First-principles data

1. SrSn$_{2}$As$_{2}$ (R$\bar{3}$m), neutral As-site vacancy (V$_\text{As}$), under +1.6% of biaxial strain in the (0001) plane, 35-atom cell, from the pure elements: r2SCAN+rVV10 (remark: doubtful: it includes the strain energy of another functional's geometry) ΔE$_{f}$ 2.37 eV
2. GeO$_{2}$, (101) surface slab, about 7 Å thick, with Se for the outermost O: DFT (LDA) calculated minimum direct band gap 0.772 eV
3. Ga2In2AsSb3 (Cm): DFT-r2SCAN ρ$_{calc}$ 5.536 g/cm^3, average nearest-neighbor distance ⟨d$_{NN}$⟩ 2.630 angstrom, average distance between In and its 4 nearest neighbours 2.752 angstrom
4. Bi$_{2}$Te$_{3}$ (R$\bar{3}$m), two-dimensional structure, 1 layer: HSE06@PBE E$_{vac}$ − E$_{CBM}$ 4.09 eV; vs measured: Bi2Te3 (R-3m): electron affinity 5.2 eV
5. CdZnSe$_{2}$ (P3m1), (11$\bar{2}$0)-oriented surface, 6.2 Å film: DFT-PBE E$_{vac}$ − E$_{CBM}$ 3.86 eV
6. YAgIn (I4mm), (110)-oriented surface, 7.4 Å film: DFT-PBE work function 3.46 eV
7. Ga$_{4}$AlSb$_{5}$ (Cm), substitutional Si impurity at the Sb site (Si$_\text{Sb}$) (site 1 of 5), 1 in 15: DFT-r2SCAN lattice parameter a 14.33 angstrom, cell parameter along the b axis 4.325 angstrom, lattice constant c 10.55 angstrom, mean distance between the dopant and its 4 nearest neighbours 2.433 angstrom, relative change in mean atomic volume -1.955 %
8. α-TiPt, neutral Ti-on-Pt antisite defect (Ti$_\text{Pt}$), 32-atom cell, Ti-rich: DFT-r2SCAN ΔE$_{f}$ -0.01 eV
9. InGa$_{3}$O$_{6}$ (Cm), substitutional P impurity at the O site (P$_\text{O}$) (site 6 of 6), 1 in 18: SevenNet-l3i5 (machine-learned potential) substitutional energy 4.40 eV
10. ZnScAlO$_{4}$ (Imma): MACE-MPA-0+D3(BJ) (machine-learned potential) enthalpy of formation -2.92 eV per atom
11. CaLa$_{5}$ (C2/m), (010)-oriented surface, 5.6 Å film: DFT-PBEsol surface energy per unit area 1.06 J/m^2
12. AlP, (110) surface slab, about 8 Å thick, with N for the outermost P: DFT-PBE calculated minimum direct band gap 0.542 eV
13. Li$_{4}$Al$_{3}$GaO$_{8}$ (C2): MACE-MPA-0 (machine-learned potential) volume per atom 11.1 A^3/atom
14. rock-salt NaCl (Fm$\bar{3}$m), (110)-oriented surface, 7.9 Å film: r2SCAN+D3(BJ) (remark: doubtful: it includes the strain energy of another functional's geometry) surface energy per unit area 0.49 J/m^2; vs measured: NaCl (Fm-3m): surface energy 0.3 J/m² (experimental)
15. α-SnO (P4/nmm): MACE-MPA-0 (machine-learned potential) (remark: doubtful: it includes the strain energy of another functional's geometry) enthalpy of formation -1.40 eV per atom; vs measured: formation enthalpy -285.8 kJ/mol, or -1.481 eV/atom (romarchite)
16. MnHgSeTe (P3m1), (11$\bar{2}$0)-oriented surface, 6.6 Å film: DFT-PBEsol (remark: not the ground state) max. atomic spin moment m$_{s}$ 4.152 μB
17. ScInAl$_{2}$N$_{4}$ (I$\bar{4}$), neutral Sc-site vacancy (V$_\text{Sc}$), 32-atom cell: DFT-PBEsol cell spin magnetic moment 1 μB, max. atomic spin moment m$_{s}$ 0.167 μB
18. NbW$_{3}$Se$_{8}$ (Pmm2), neutral W-site vacancy (V$_\text{W}$) (site 3 of 3), 24-atom cell: r2SCAN+rVV10 mean density of states in a window of roughly ±0.4 eV centred on E$_{F}$ 0.243 states/eV per atom
19. NbWS4 (P-6m2), neutral S vacancy (next to 3 Nb), 24-atom cell: PBE+D3(BJ) mean density of states in a window of roughly ±0.4 eV centred on E$_{F}$ 0.282 states/eV per atom
20. CrPI (R3m), two-dimensional structure, 1 layer: rev-vdW-DF2 mean density of states in a window of roughly ±0.2 eV centred on E$_{F}$ 0.646 states/eV per atom, spin polarisation near the Fermi level 99.17 %, max. atomic spin moment m$_{s}$ 2.298 μB
21. Cd3Zn3TeS2Se3 (P31m), neutral Cd vacancy, 36-atom cell, from the pure elements: vdW-DF-C09 (remark: doubtful: it includes the strain energy of another functional's geometry) ΔE$_{f}$ 3.29 eV
22. NiClI (R3m), two-dimensional structure, 2 layers: optB88-vdW net spin moment 0.65 Bohr magnetons per atom
23. Sn$_{3}$Si$_{8}$Ge (P31m): PET-OMat-S (machine-learned potential) bulk modulus B 64 GPa
24. TiMoGe$_{2}$Si$_{2}$ (C2), (100)-oriented surface, 8.4 Å film: DFT-r2SCAN calculated bandgap energy 0.00 eV